Calculated properties

Within optB88-vdW//rev-vdW-DF2, the surface reaction MoF4_ads → MoF3_ads + F_ads on single-crystal Mo(321) (remark: the same calculation in rev-vdW-DF2 missed its lab check) is found to have an activation energy from the adsorbed reactant of 0.14 eV. Within HSE06 on r2SCAN+rVV10 geometries, polar o-Hf0.5Zr0.5O2 co-doped on the cation sublattice with Sc (3.12%) and Ta (3.12%) (zero pressure, one Hf15Zr15ScTaO64 SQS) (remark: not checked against measurements) is found to have a calculated bandgap (counting any defect levels) of 5.33 eV. Within RPBE//r2SCAN+rVV10, HCOOH adsorbed on bare TiN(100) (1.16 nm² cell) (remark: not checked against measurements) is found to have a ΔE_ads for the molecularly adsorbed state (negative = stable) of -0.36 eV. An O atom (bonded to 3 Ga; 3.01 Å from the defect) (the lower in coupling of 2 such) at an O vacancy holding two H (charge 0; as two H on metals; the missing O was bonded to 3 Ga; nearest metals Ga at 1.8 Å, Ga at 1.8 Å, Ga at 2.5 Å, Ga at 3.1 Å and Ga at 3.5 Å) in amorphous Ga2O3 was studied in LAK on r2SCAN geometries (remark: such values missed their lab check; a learned potential made the glass), where its ¹⁷O C_Q equals 5.15 MHz. Mo(CO)6 adsorbed on a full inhibitor layer of 2,2,6,6-tetramethyl-3,5-heptanedione (enol) (bound by Hthd → C11H19O2* + ½ H2; 1.3 per nm²), less one molecule per cell, on bare W(110) (1.48 nm² cell) was studied in r2SCAN+rVV10 (remark: the adsorbed molecule has taken so much charge that it has all but reacted), where its d(C_ads–W_surf), shortest equals 2.02 Å, its Δz of the precursor's Mo from the undisturbed layer's top heavy atom, positive above it equals -2.1 Å and its net Bader charge of the adsorbed molecule equals -3.46 e. Within PBEsol on r2SCAN+rVV10 geometries, perovskite SrTiO3:La,Ga (2 La_Sr + 2 Ga_Ti per 8 f.u.) (one quasi-random cell, stress-free, space group Amm2, pseudocubic axes a ≤ b ≤ c) (remark: not checked against measurements; its symmetry isn't settled) is found to have an average Born effective charge of La along the a axis of 4.29 e, an average La Born charge Z* parallel to b of 4.11 e, a ⟨Z*cc⟩ of La of 4.11 e, an average Born effective charge of Sr along the a axis of 2.52 e, an average Sr Born charge Z* parallel to b of 2.64 e and a ⟨Z*cc⟩ of Sr of 2.64 e. Ce-doped polar orthorhombic ZrO2 (Pca2₁) with Ce on 6.25% of cation sites (uniform switching with polar-spacer interchange, (111) film, ε_biax = -3%, one quasirandom Zr30Ce2O64 cell) was studied in GGA-PBEsol (remark: not checked against measurements), where its ΔEsw (switching barrier) equals 8.7 meV per formula unit, its reaction energy of polarization switching, E_final − E_initial, without dopant rearrangement equals 0.0 meV per formula unit and its Psp (half the switching charge along c) equals 54.5 μC/cm2. Within CCSD(T)//ωB97X-D3(BJ), dissociative electron attachment to gas-phase ZnF(OH) forming OH⁻ and ZnF (remark: not checked against measurements) is found to have an Eth (thermochemical, 0 K) of 2.49 eV. The reaction Ru(tmm)(CO)3 → Ru(tmm)(CO)2* + CO (Ru(tmm)(CO)3 = tricarbonyl(trimethylenemethane)ruthenium) at a full inhibitor layer of bis(dimethylamino)dimethylsilane (bound by SiMe2(NMe2)2 + H* → SiC4H12N* + C2H7N; 2.3 per nm²) on hydroxylated (-111) surface of monoclinic ZrO2, with 4.5 bridging OH groups per nm² (lateral cell area: 1.33 nm²) was studied in ωB97M-V//r2SCAN+rVV10 (remark: not checked against measurements; from a constrained structure, not a true saddle; the reference layer relaxed to a lower form), where its energy of the transition state with respect to the separated reactants equals 5.57 eV, its activation barrier from the adsorbed state equals 5.99 eV and its transition-state energy difference between the inhibited and uninhibited surfaces (inhibited − uninhibited, each at its best site) equals 4.88 eV. lanthanum titanium antimonide (La3TiSb5) in P63/mcm, hexagonal (at the r2SCAN equilibrium geometry) was studied in r2SCAN meta-GGA (remark: without dispersion, so weakly bound layers or chains may lie too far apart), where its ⟨vF⟩ equals 6.63 ×10⁵ m/s. Within r2SCAN meta-GGA, a Ga atom (bonded to 5 O; 2.50 Å from the defect) at interstitial H (charge -1; as a hydroxyl; nearest metals Ga at 2.5 Å, Ga at 2.6 Å, Ga at 2.6 Å, Ga at 2.7 Å and Ga at 2.8 Å) in amorphous Ga-Zn-O with Ga:Zn = 5:1 (remark: not checked against measurements; a learned potential made the glass; metals trap two of the electrons, and in HSE06 such forms are almost never as stable as charge +1; without the cell's charged background, about 0.2 eV higher per unit of positive charge; with the core hole its sign may differ) is found to have an initial-state ΔBE(Ga 1s) vs. the Ga mean in the defect-free film of -0.02 eV and a Ga 1s binding energy shift in the initial-state approximation, relative to the same atom without the defect of 0.01 eV. Within CCSD(T)//ωB97X-D3(BJ), the abstraction MoO2Br2(g) + SiH3(g) → MoO2Br(g) + SiH3Br(g) (remark: the same calculation in ωB97M-V missed its lab check on transition metals' reaction enthalpies) is found to have an enthalpy of reaction at 298 K of -34.0 kJ mol⁻¹.